Q: What does r2SCAN give for Ba<sub>2</sub>HfO<sub>6</sub>Ti (Fm-3m) (remark: doubtful: the cells may differ in a second way, such as a distortion that only some of them made, so their differences needn't come from the stated change)?
A: The configurational energy (Pmm2 ordering taken as zero) is -3.508 meV per atom.